{"formula": "La2Ag3Au", "sg": "#25", "xc": "HSE06", "formation enthalpy [eV/atom]": -0.44}